La2NiRh intermetallic (space group Amm2); r2SCAN; electrons per atom (filled shells, La 5d): 2.2; band centre from the Fermi level (filled shells, La 5d): -2.16 eV; electrons per atom (filled shells, La 4f): 0.2; band centre from the Fermi level (filled shells, La 4f): -1.77 eV; electrons per atom (filled shells, Ni 3d): 8.9; band centre from the Fermi level (filled shells, Ni 3d): -1.72 eV
cobalt tin oxide (CoSnO3) (space group R3c); r2SCAN+U; field gradient Vzz (O): 6.54 ×10²¹ V/m²; field gradient's asymmetry (O): 0.59; quadrupole coupling size (O): 4.05 MHz; highest NQR line (O): 1.15 MHz
Ni4Rh4Zn intermetallic (space group I4/mmm); r2SCAN; states at the Fermi level: 0.73 per eV per atom
Zr2Ta2Ru intermetallic (space group I4/mmm); r2SCAN; mean Bader charge (Zr): 1.23 e; mean Bader charge (Ta): -0.40 e; mean Bader charge (Ru): -1.67 e
manganese iron iridium phosphide (Mn2FeIrP2) (space group Pmc21); r2SCAN; sizes of spin moments (with spin-orbit coupling, Fe): 1.32 μB
YScAu6 (space group C2/m); r2SCAN; width of hyperbolic range: 0.00 eV; mean interband ε2 from 800 to 2500 nm: 34
calcium manganese chloride (CaMn5Cl12) (space group C2/m); r2SCAN+U+rVV10; magnetisation: 0.14 T
FeBaSi4O10 (space group P4/ncc); r2SCAN+U; mean electron effective mass: 0.55 m_e
BaRhZn (space group P-6m2); r2SCAN; colour CIELAB (L*): 76; colour CIELAB (a*): 0.00; colour CIELAB (b*): 1; colour CIELAB (C*): 1
CaAl2Si2 (space group P63/mmc); HSE06; theoretical band gap: 0.0 eV; vs lab value: CaAl2Si2 (CaAl2Si2 type, P-3m1): band gap = 0 eV (a metal, no gap)
calcium silver zinc fluoride (CaAg2ZnF8) (space group P-1); r2SCAN; mean spins with what they induce (Ag): 1 μB
HfTa2Fe9 intermetallic (space group R-3m); r2SCAN; states at the Fermi level: 0.51 per eV per atom